1. Sr2AlV11O22 (Amm2): r²SCAN+U conduction-band effective mass along b 3.7 m_0, me*[001] 32 m_0
2. La₃Ni₂Cu₉ (Immm): r²SCAN plasma frequency 3.38 eV, √⟨v_F²⟩ 4.20 ×10⁵ m/s, bulk resistivity × electron mean free path 19.6 ×10⁻¹⁶ Ω m², lowest free-carrier plasma energy 2.51 eV, ωp,max 4.38 eV, figure of merit ρλ along the optimal transport axis 12.7 ×10⁻¹⁶ Ω m²
3. V6Cr5Ir (Immm): r²SCAN calculated band gap Eg 0.0 eV
4. Ce₄ThO₉ (I4̄): r²SCAN+U calculated electronic band gap Eg with SOC included 0.00 eV
5. AlH₂P₃O₁₀·2H₂O (P2/c): r²SCAN+rVV10 shifted to the HSE06 gap n (λ = 589 nm, E at 7° to c) 1.52, refractive index (589 nm, nearly ⊥ bc plane) 1.54, b-axis refractive index at 589 nm 1.56
6. Li₄Fe₃AlO₈ (R3̄m): r²SCAN+U shifted to the HSE06 gap ordinary refractive index at 589 nm 2.10, RI at 589 nm (along c) 1.94
7. LaNi2In3 (P6/mmm): r²SCAN formation energy from the elements -0.4 eV per atom
8. Na₂PbNiF₈ (Cmmm): r²SCAN+U first-neighbor distance r(Ni–F) 1.89 Å, first-neighbor distance r(Pb–F) 2.06 Å, first-neighbor distance r(Na–F) 2.19 Å
9. TaVRh (Amm2): r²SCAN cell volume per atom 15 A^3/atom
10. Na2Mn2Cl7 (C2/m): HSE06 maximum absolute local magnetic moment on Mn (atomic-sphere integration) 4.08 Bohr magnetons
11. NaGaMo2O8 (C2/c): r²SCAN unsigned quadrupole coupling constant (QCC) of Ga 11.4 MHz, highest ν_NQR(Ga) 5.74 MHz, electric field gradient Vzz at Mo 4.98 ×10²¹ V/m², asymmetry parameter η of the Mo EFG tensor 0.41, unsigned quadrupole coupling constant (QCC) of Mo 2.65 MHz, highest ν_NQR(Mo) 0.770 MHz
12. CaAu₄Si (Cmcm): HSE06 calculated band gap Eg 0.0 eV
13. CrCl₂ (Pnnm): r²SCAN+U maximum spin moment within an atomic sphere 3.44 Bohr magnetons, energy difference E_non-AM − EAM between the most stable non-altermagnetic and altermagnetic orders -8.6 meV per magnetic atom [measured: ordered moment 3.86 μB (distorted rutile, for Cr)]
14. YPt₃As (I4mm): r²SCAN reflection dip wavelength λ_dip 570 nm, reflectance R(λ_dip) 44 %
15. TmScIn2Te4 (P2/m): r²SCAN+rVV10 worst-axis ρ0λ 478 ×10⁻¹⁶ Ω m²
16. SrCaMgCl₆ (P3̄1c): r²SCAN+rVV10 formation energy from the elements -2.6 eV per atom
17. Ag₄Al₇ (Cm): r²SCAN small-sphere absorption in water over the 400–700 nm range 8.3 μm²/μm³, small-sphere absorption in water over the 700–1350 nm range 1.7 μm²/μm³
18. Sr₂HoCu₂GaO₇ (Ima2): r²SCAN average electron effective mass 1.10 m_0
19. V₅Fe₃ (P4/mmm): r²SCAN imaginary part of the dielectric constant due to interband transitions at 3 eV 23, imaginary part of the dielectric constant due to interband transitions at 5 eV 9.9
20. BaMg2AgGa (I4mm): r²SCAN width of the hyperbolic region 0.00 eV, ⟨ε2^inter⟩ (800–2500 nm) 35
21. WMo₃ (Cmmm): r²SCAN average volume of tungsten atoms by Bader partitioning 16.4 Å3, average volume of molybdenum atoms by Bader partitioning 15.5 Å3
22. Li2CuO2 (C2/m): r²SCAN first-neighbor distance r(Cu–O) 1.96 Å, first-neighbor distance r(Li–O) 1.96 Å
23. CsCuAmSe₃ (Cmcm): r²SCAN+rVV10 cell volume per atom 29 A^3/atom
24. RhInGa₂ (Cmcm): r²SCAN cell volume per atom 17 A^3/atom
25. Nb₉Mo (P2₁/m): r²SCAN calculated band gap Eg 0.0 eV
26. NpSe2I12 (R-3m): r²SCAN+rVV10 first-neighbor distance r(Se–I) 2.61 Å, first-neighbor distance r(Np–I) 3.01 Å
27. Y₂MgNi₄Sn₃ (P4̄m2): r²SCAN crystal density 6.99 g/cm^3
28. Li3Pa3Se8 (R-3m): r²SCAN+rVV10 formation energy from the elements -1.5 eV per atom
29. YTiTaIr₂ (I4̄m2): r²SCAN ⟨ε2^inter⟩ (800–2500 nm) 25
30. Ca₂AlF₈ (C2/m): r²SCAN B0 73 GPa
31. La3Au4Ge4 (C2/m): r²SCAN Bader partial charge averaged over La sites 1.63 e, Bader partial charge averaged over Au sites -0.93 e, Bader partial charge averaged over Ge sites -0.29 e
32. BiCuMo2O8 (P1): r²SCAN me* at 14° from [11̄1] 0.95 m_0, me* at 15° from [101̄] 1.4 m_0, me* at 5° from [111] 3.1 m_0